Simulation summary

MgCd2PAs (P3m1) (+3.6% [11-20] uniaxial strain) was studied in MACE-MPA-0 (machine-learned potential), where its atomic volume equals 22.4 Å^3/atom.